First-principles data

Formula  Symmetry  Functional  Energy of formation [eV/atom]
Pd₃Mn₂  I4/mmm  r²SCAN  -0.48
K₃MoP₂O₈  P3̄m1  r²SCAN+U  -2.46
AlSc₃Ge₂  Immm  r²SCAN  -0.80
Y₄SbPS₂  P2/m  r²SCAN  -1.93
Ni₁₀ZrSc  Pmmm  r²SCAN  -0.27
AgCuF4  I4/mcm  r²SCAN  -1.54
AuIrCa₂N  P4/mmm  r²SCAN  -0.83
Ti₂PtSe₆  C2/m  r²SCAN+rVV10  -0.97
AuNi₂CoSc₄  R3̄m  r²SCAN  -0.50
potassium magnesium vanadate (KMgVO₄)  R3̄  r²SCAN  -2.71
Al₅PtNi₄  P4/mmm  r²SCAN  -0.73
Ga₄RhLa  Cmcm  r²SCAN  -0.69
CmIBr2  C2/m  r²SCAN+rVV10  -1.84
AlPt₄Eu₂Si₃  P4̄m2  r²SCAN  -1.09
GaMgSc₂  Fm3̄m  r²SCAN  -0.37
Sc2RuPt  P4/mmm  r²SCAN  -1.03